Calculated properties

SiO2 on GaN(1-100), Ga atom (bonded to 3 N at 1.91 to 1.95 Å; 1.9 Å from the defect's centre; 3.5 Å into the GaN from the interface) at an N vacancy (charge +1; 4.4 Å into the GaN from the interface) in a stack
functional: HSE
remark: one small model of the interface
net charge on Ga from ground-state IAO population analysis: 0.67 e

sapphire (Al2O3), complex formed by a gallium-for-aluminum substitution and an interstitial hydrogen atom, net spin 1 μB at charge 0 and 0 μB at charge -1
functional: HISS
remark: one charge is never the lowest (negative U); such values missed their lab check
emission bandwidth at 0 K for electron capture by a center of charge 0: 0.84 eV
full width at half maximum of the emission band at 0 K for hole capture at charge -1: 0.80 eV

borophosphosilicate glass with three B and two P to 14 Si (modelled as Si28B6P4O75), reaction P=O + HCl → P(Cl)-OH of one molecule with one P=O bond, at one 1.45 Å bond picked as typical, with the attacked P bonded to O at 1.45, O at 1.56, O at 1.56 and O at 1.58 Å, and the double bond's O to 1 P, in the product
functional: r2SCAN+rVV10
remark: the glass is a bond-switching model
net Bader charge of the phosphorus atom under attack: 3.60 e
net Bader charge on the double-bond oxygen: -1.37 e
Bader charge on the Cl atom of the molecule: -0.58 e
transferred-H Bader charge: 0.66 e

NiCl2* → NiCl* + Cl* step on Ni-terminated δ-Ni2Si(100), indexed with b < a < c, at an H precoverage of 11.5 nm⁻², 1.05 nm² cell
functional: rev-vdW-DF2
remark: this method puts whole depositions too far uphill; the layer rearranges into a higher form than its reference, and a lower one may exist
reaction energy with each species adsorbed separately: -0.65 eV

transition state 2 of the aqueous-phase Si(OH)F2-OSiH3 + HF reaction (Si–O scission, cluster model of SiO2), 1 further explicit water, etchant at 1 mol/L, associative path; at this point: H transfer
functional: ωB97M-V/SMD//B3LYP-D4
Wiberg bond order (WBO) of the silicon–oxygen bond to the leaving group: 0.69
charge of the central Si in Knizia's intrinsic atomic orbital scheme: 2.00 e
q_IAO(leaving O): -1.03 e

Sb2Te3 in R-3m, #166, tetradymite structure, in tension along [2-1-10], other stresses relaxed
functional: optB88-vdW
remark: past the first instability in r2SCAN+rVV10
true tensile stress σ at ε = 22.5%: 6.08 GPa
true tensile stress σ at ε = 25%: 5.97 GPa
true tensile stress σ at ε = 27.5%: 5.08 GPa

monoclinic ZrO2 in P21/c, Nb on Zr's site next to interstitial F, charge -1, spin 1/2, about C1 symmetry, nucleus: Zr with 7 O at 2.04 to 2.30 Å, 3.8 Å from the atom with the most spin
functional: HSE
remark: hardly checked against measurements for such a metal; the isotropic part is numerically unsure by about 3 MHz; the isotropic part lacks core polarization
smallest-magnitude principal value of the ⁹¹Zr hyperfine tensor: -5.84 MHz
zirconium-91 principal hyperfine coupling (intermediate in magnitude): -6.14 MHz
largest-magnitude principal value of the ⁹¹Zr hyperfine tensor: -8.77 MHz

cubic In2O3, complex formed by a gallium-for-indium substitution and a nitrogen-for-oxygen substitution, charge +2, spin 1/2, on the In site with 6 O at a mean 2.19 Å, about C1 symmetry, nucleus: N with 1 O at 1.36 Å, 1 Ga at 1.92 Å and 1 In at 2.54 Å, part of the defect and with the most spin
functional: r2SCAN on HSE06 geometries
remark: in a test radical the isotropic part was over 25% off the all-electron value
isotropic hyperfine parameter A_iso of ¹⁴N: 53.0 MHz
axial part b of the ¹⁴N hyperfine interaction (A∥ = a_iso + 2b): 36.1 MHz

β-Si3N4(10-10) (NH2: 4.5 nm⁻², NH: 4.5 nm⁻²), etch step (*N)2SiF2 + HF(g) + HF(g) → (*N)SiF3 + *NH + HF(g) (HF breaking the Si-N back bond, with a second HF as the proton's relay; once the site has reacted with 1 HF), 1.32 nm² cell
functional: r2SCAN+rVV10
remark: a proton is already shared or passed in the adsorbed state
ΔZPE‡ (relative to the adsorbed state): -0.03 eV
ΔZPE for co-adsorption of both molecules prior to reaction: 0.18 eV

TiSi2 in Fddd, #70, scandium-for-titanium substitution, rich limits set by the pure elements or spontaneous vacancies, ignoring other compounds
functional: optB86b-vdW on r2SCAN geometries
remark: not checked against measurements
heat of solution of bulk scandium at the Ti-rich limit: 0.71 eV
heat of solution of bulk scandium at the Si-rich limit: -0.94 eV

In-Ga-Zn oxide (amorphous, 10:1:1 metal atomic ratio), In atom (neighbours O at 2.13, 2.15, 2.16 and 2.17 Å; H at 1.86 Å; nearest metal In at 3.30 Å; 1.86 Å from the defect) at an O vacancy holding one H (charge -1; as H on metal; the missing O was bonded to 4 In; nearest metals In at 2.0 Å, In at 2.4 Å, Zn at 2.6 Å, In at 2.8 Å and In at 2.8 Å)
functional: LAK on r2SCAN geometries
remark: such values missed their lab check, which had only other elements; a learned potential made the glass; it may ionize in a larger cell; metals trap two of the electrons, and in HSE06 such forms are almost never as stable as charge +1; includes a lasting rearrangement of the glass
¹¹⁵In C_Q: 265 MHz
η_Q: 0.34

bulk GaF3 in R-3c, etch reaction GaF3(s) + H2O(g) → GaF2(OH)(g) + HF(g)
functional: ωB97M-V//r2SCAN+rVV10
remark: only r2SCAN+rVV10 has a lab check's verdict
overall reaction energy per atom removed: 2.91 eV

an extra Au atom in organosilicate glass (SiCOH) with CH2 as a quarter of its bridges, charge +1, Fermi level at mid-gap, mean over cells' lowest sites
functional: PBEsol on r2SCAN geometries
remark: not checked against measurements; the glass is a bond-switching model
solution energy relative to bulk Au: 3.51 eV
solution energy referenced to the isolated Au atom: -0.22 eV

N diffusion along the Σ17 (530)[001] symmetric tilt grain boundary in bcc Mo
functional: GGA-PBEsol
remark: the same calculation in r2SCAN missed its lab check
ΔE_sub of N relative to the most stable N state there: 1.21 eV
relative energy of interstitial N, referenced to the most stable N state there: 0.00 eV

Mo diffusion along the coincidence interface of Ru(0001) with O-terminated α-quartz SiO2(0001), matched at 13:4 surface cells, rotated by 13.9°, SiO2 strained by -0.9% and -0.9%
functional: r²SCAN
remark: this method missed its lab check; an idealized interface; metastable, as the host can rebuild around the defect
ΔE_seg (reference: most stable solute site in bulk Ru, negative = segregation favored): -1.19 eV

Rh in Fm-3m, #225, (111) cleavage with Cr replacing Rh atoms at the fracture plane, 4.0 Cr per nm² or 1 per 4 primitive cells of the plane, neutral cell, cut between atomic planes 2.19 Å apart
functional: r²SCAN
remark: r2SCAN probably overstates the clean faces' magnetism
unrelaxed E_sep (opening δ = 0.25 Å): 0.434 J m⁻²
unrelaxed E_sep (opening δ = 0.45 Å): 1.079 J m⁻²
unrelaxed E_sep (opening δ = 0.65 Å): 1.751 J m⁻²
unrelaxed E_sep (opening δ = 0.9 Å): 2.498 J m⁻²
unrelaxed E_sep (opening δ = 1.4 Å): 3.547 J m⁻²
unrelaxed E_sep (opening δ = 2.2 Å): 4.302 J m⁻²

SiI3N(C(CH3)(NCH(CH3)2))(CH(CH3)2)(a) → SiI2N(C(CH3)(NCH(CH3)2))(CH(CH3)2)(a) + I(a) over NiSi(010) (Ni/Si-terminated, axes b < a < c)
functional: harmonic transition-state theory on optB88-vdW//rev-vdW-DF2
remark: the same calculation in rev-vdW-DF2 missed its lab check on barriers; the surface itself rearranges; a lower, chelated state may have been missed
log10 k_fwd (s⁻¹) at 200 °C: 8.6
log10 k_fwd (s⁻¹) at 300 °C: 9.1
log10 k_fwd (s⁻¹) at 400 °C: 9.5

amorphous InGaZnO4 quenched at 3 K/ps, O atom (bonded to 1 In and 3 Ga; to 1 In and 2 Ga without the defect; 3.62 Å from the defect) at interstitial H (charge -1; as a hydroxyl; nearest metals Zn at 2.5 Å, In at 2.6 Å, In at 2.7 Å, In at 2.7 Å and In at 2.7 Å)
functional: HSE06 on r2SCAN geometries
remark: such values missed their lab check; a learned potential made the glass; metals trap two of the electrons, and in HSE06 such forms are almost never as stable as charge +1; includes a lasting rearrangement of the glass
¹⁷O quadrupole coupling constant (C_Q): 2.23 MHz

gaseous RhF2(NH2), name: amidodifluororhodium
functional: binary-encounter-Bethe (BEB) theory on G0W0 levels//ωB97X-D3(BJ)
remark: not checked against measurements; a ground state's spin is unsure
peak electron-impact TICS: 10.9 Å²
electron ionization (EI) cross-section peak energy: 95 eV

amorphous Ga-Zn oxide (Ga:Zn = 2:1), O atom (bonded to 2 Ga and 1 Zn; to 2 Ga and 2 Zn without the defect; 3.59 Å from the defect) at an O vacancy holding two H (charge 0; as two H on metals; the missing O was bonded to 2 Ga and 2 Zn; nearest metals Zn at 1.7 Å, Ga at 2.0 Å, Ga at 2.2 Å, Zn at 2.4 Å and Zn at 3.5 Å)
functional: r²SCAN
remark: such values missed their lab check; a learned potential made the glass
¹⁷O quadrupole coupling constant (C_Q): 5.35 MHz
η_Q: 0.66

W in Im-3m, #229, ordered alloy formed by replacing 1 out of every 16 W atoms with Ca, neutral W15Ca cell of symmetry Pm-3m
functional: GGA-PBEsol
mean lattice parameter ⟨a⟩ (host-cell basis): 3.171 Å

HfZrO4 in P-1, interstitial Ag, an ordered alloy
functional: r2SCAN with HSE06 band edges
remark: a lower state may be missing; the carriers may be the host's own; such peaks were too low in GaN
peak photon energy emitted if electron capture by the +2 charge state is radiative: 2.45 eV

amorphous Al2O3 on the (001) surface of bixbyite In2O3, O atom (bonded to 4 Al at 1.86 to 1.95 Å; 5.0 Å from the defect's centre; 5.2 Å into the amorphous Al2O3 from the interface) at an O vacancy (charge +2; 1.9 Å into the amorphous Al2O3 from the interface) in a stack
functional: PBEsol ΔSCF on HSE06 geometries
remark: atoms' shifts narrowly missed their lab check; one small model of the interface; includes a wider rearrangement of the stack
O 1s core-level shift relative to the same atom in the defect-free structure: 1.41 eV
initial-state O 1s binding energy shift relative to the same atom in the defect-free structure: 1.45 eV
final-state contribution to the O 1s core-level shift relative to the same atom without the defect: -0.04 eV

HF attack on a Zr(OH)F2-OZr(OH)3 cluster representing ZrO2 with Zr–O bond rupture in aqueous medium, 3 further explicit waters, etchant at 1 mol/L, a path on which the metal first binds the new group
functional: r2SCAN-D4/SMD//B3LYP-D4
remark: this method missed its lab check; the change with temperature is unreliable; the metal has fewer neighbors than in many solids, so may react far more easily than its film; the metal may hold too few waters; ωB97M-V's barriers on metals are below measured ones; forms with a further bridge, which can be much lower, were left out
decadic logarithm of the Eyring–Polanyi rate per bond in s⁻¹ at 80 °C with etchant at 1 mol dm⁻³: 5.4